| Compound | Case | Theory | Remark | Result |
|---|---|---|---|---|
| a-InGaZnO (In:Ga:Zn = 2:1:1) | In atom (bonded to 5 O; 3.30 Å from the defect) at an O vacancy holding one H (charge -1; as H on metal; the missing O was bonded to 1 In, 1 Ga and 1 Zn; nearest metals Ga at 1.5 Å, In at 1.8 Å, Zn at 2.1 Å, In at 3.6 Å and In at 3.6 Å) | r2SCAN | such values missed their lab check, which had only other elements; a learned potential made the glass; it may ionize in a larger cell; metals trap two of the electrons, and in HSE06 such forms are almost never as stable as charge +1 | quadrupole coupling C_Q of ¹¹⁵In 243 MHz; field-gradient asymmetry η 0.23 |
| H transfer to the surface (SiH<sub>3</sub>Cl* → SiH<sub>2</sub>Cl* + H*) on the Si-terminated Mo<sub>3</sub>Si(110) slab with a preadsorbed F layer of 17.7 atoms nm⁻² | in-plane cell area 1.35 nm² | RPBE//rev-vdW-DF2 | the surface itself rearranges; the layer rearranges into a higher form than its reference, and a lower one may exist | reverse activation barrier from the separately adsorbed products 1.36 eV; energy of the transition state relative to the gas-phase reactant 3.73 eV |